Simulation summary

## Al2In4Te3Se3, two-dimensional crystal
PET-MAD-S 1.6 (machine-learned potential) results
ΔE_mix vs. isostructural 2D In2TeSe and 2D Al2TeSe: 5.777 meV atom⁻¹

## AlInTeSe, two-dimensional crystal
LAK results
remark: doubtful: it includes the strain energy of another functional's geometry
ΔE_mix vs. isostructural 2D In2TeSe and 2D Al2TeSe: 4.746 meV atom⁻¹